Within PBEsol, NiFe (R-3m) (+1% uniaxial strain along [11-20]) is found to have a magnetic moment per atom of 1.5 μB/atom. When unstrained Fe0.5Ni0.5 (alloy, Fm-3m) is measured, the saturation moment per atom is 1.56 μB (single crystal, 300 K, disordered, volume magnetization).

Ba2FeTaO6 (P4/mmm) (-2.4% uniaxial strain along [100]) was studied in PBE (remark: not the ground state), where its magnetic moment per atom equals 0.4 μB/atom.

VN (I4/mmm) was studied in PBEsol, where its magnetic moment per atom equals 0.0 μB/atom.

Within PBE, CaCo₁₀Ga₃C (Fmm2, No. 42) is found to have a magnetic moment per atom of 0.6 μB/atom.

HfNb₂VO₈ (Cmmm, No. 65) (+0.8% uniaxial strain along [001]) was studied in PBEsol, where its magnetic moment per atom equals 0.2 μB/atom.

KMoIn₂F₆ (Fm-3m, No. 225) was studied in PBE, where its magnetic moment per atom equals 0.3 μB/atom.

TaWCo₆ (P4/mmm, No. 123) (-3.6% uniaxial strain along [110]) was studied in PBEsol, where its magnetic moment per atom equals 0.0 μB/atom.

L12 Fe₃Au was studied in LDA, where its magnetic moment per atom equals 1.8 μB/atom.

Co₇Ni (Pmm2, No. 25) (+1.5% biaxial strain in the (001) plane) was studied in r2SCAN, where its magnetic moment per atom equals 1.6 μB/atom.

bcc iridium was studied in PBEsol (remark: doubtful), where its magnetic moment per atom equals 0.5 μB/atom.

Within PBE, AgCrHfS₄ (P2/m, No. 10) is found to have a magnetic moment per atom of 0.4 μB/atom.

Within PBEsol, ReMnAl2Ge2 (P-4m2) is found to have a magnetic moment per atom of 0.5 μB/atom.